Simulation summary

GGA-PBEsol gives Nb1 Se10 Ta3 (Pm, no. 6) an atomic volume of 31.0 A^3/atom.
GGA-PBE predicts that Sr2HfSnO6 (Fm-3m) has an atomic volume of 14.1 A^3/atom.